1. W2MoS5Se (Cm): PET-OMat-S+D3(BJ) (machine-learned potential) atomic volume 17.9 A^3/atom
2. orthorhombic BiZn(001) (Pbca), d_slab = 12.3 Å: LDA workfunction 4.35 eV
3. tetragonal Ca2MnO6Ti (P4/mmm): PBEsol highest Γ-point phonon frequency of the simulation cell 843.0 1/cm, highest spin moment of any atom 2.557 Bohr magnetons
4. trigonal B2PSb(11-20) (P3m1), d_slab = 5.2 Å: HSE03 computed energy gap 0.00 eV